Within r2SCAN, SrGe2 [P-3m1, No. 164] is found to have a charge-current spin polarization P_j (majority spin positive) of 0.00 %, an ω_p,min over all directions of 1.06 eV, a free-carrier plasma frequency along the direction where it is highest of 1.83 eV, an electron mean free path–resistivity product λρ_0 of 109.0 10⁻¹⁶ Ω m², a best-axis ρλ product of 85.4 10⁻¹⁶ Ω m² and a (ρλ)_max (worst axis) of 243.1 10⁻¹⁶ Ω m².
LiSnI3 [R-3] (temperature: 300) was studied in Boltzmann equation in r²SCAN, where its mean phonon Γ/ω at 300 K (r2SCAN BTE) equals 38.47 %.
NbCsCl6 [C2/c, No. 15] was studied in r²SCAN+rVV10, where its magnetization M equals 0.00 Bohr magnetons per atom.
Within r2SCAN, chalcopyrite AlCuTe2 (temperature: 300, carriers: electrons, doping: 19) is found to have a longitudinal elastic modulus (AMSET input) of 92 GPa.